First-principles data

interstitial H near the interface of amorphous Al2O3 on amorphous SiO2, 3.6 Å into the amorphous SiO2 from interface 2, bonded to 1 O at charge +1, bonded to 1 Si at charge -1 by HSE06 (remark: one site in one model; shallow levels aren't counted) => stable charge state at the a-Al2O3 VBM 1 e, q at EF = E_CBM of amorphous Al2O3 -1 e